* aluminum arsenide AlAs (I$\bar{4}$m2), Sn replacing As, under +1.5% of biaxial strain in the (001) plane, 1 in 27: DFT-PBE lattice constant a 4.114 Å, lattice constant c 5.687 Å, mean distance from the doped site to its 4 nearest neighbours 2.629 Å, change in volume per atom 0.512 %
* HfSi$_{5}$C$_{6}$ (Pm), B replacing C (site 2 of 6), 1 in 12: DFT-PBE lattice constant a 5.558 Å, lattice constant b 3.174 Å, lattice constant c 7.890 Å, mean distance from the doped site to its 4 nearest neighbours 1.999 Å, change in volume per atom 1.888 %